Simulation summary

an isolated pair of neutral Xe and Pb atoms, lowest electronic state found, relative to the separate atoms / scalar-relativistic LDA (remark: not checked against measurements) / interaction energy (0.9 Å apart): 605.8 eV / interaction energy (1 Å apart): 386.4 eV / interaction energy (1.1 Å apart): 250.8 eV
isolated system of one neutral sodium atom and one neutral cesium atom, ΔE = E_pair − ΣE_atom, lowest electronic state identified / scalar-relativistic Hartree-Fock (remark: not checked against measurements) / interaction energy (2 Å apart): 5.374 eV / interaction energy (2.2 Å apart): 3.273 eV / interaction energy (2.4 Å apart): 2.110 eV / interaction energy (2.6 Å apart): 1.418 eV / interaction energy (2.8 Å apart): 0.965 eV / interaction energy (3 Å apart): 0.645 eV
an isolated pair of neutral C and La atoms, lowest electronic state found, relative to the separate atoms / scalar-relativistic CCSD(T) (remark: not checked against measurements) / interaction energy (0.15 Å apart): 10998.6 eV / interaction energy (0.2 Å apart): 6305.2 eV / interaction energy (0.25 Å apart): 3885.4 eV / interaction energy (0.35 Å apart): 1779.6 eV / interaction energy (0.4 Å apart): 1280.4 eV / interaction energy (0.45 Å apart): 935.8 eV
isolated system of one neutral silver atom and one neutral mercury atom, ΔE = E_pair − ΣE_atom, lowest electronic state identified / scalar-relativistic Hartree-Fock (remark: not checked against measurements) / interaction energy (1.5 Å apart): 40.81 eV / interaction energy (1.6 Å apart): 26.89 eV / interaction energy (1.8 Å apart): 11.63 eV / interaction energy (2 Å apart): 4.981 eV / interaction energy (2.2 Å apart): 2.103 eV / interaction energy (2.4 Å apart): 0.876 eV